Computed values

PBEsol+SOC predicts that Cs2RuI6 (Fm-3m) has a magnetic moment of 0.20 μB per atom.